Simulation summary

amorphous InGaZnO4 of low density (5.53 g/cm³), Zn atom (bonded to 4 O; 3.77 Å from the defect) at an O vacancy (charge +2; the missing O was bonded to 3 In; nearest metals In at 2.3 Å, In at 2.4 Å, In at 3.0 Å, Ga at 3.5 Å and In at 3.6 Å) / r2SCAN (remark: not checked against measurements; a learned potential made the glass; includes a lasting rearrangement of the glass; without the cell's charged background, about 0.2 eV higher per unit of positive charge; with the core hole its sign may differ) / ΔEB(Zn 1s, initial state) with respect to the pristine-film Zn average: 0.00 eV / initial-state Zn 1s core-level binding energy shift relative to the same atom in the defect-free structure: -0.18 eV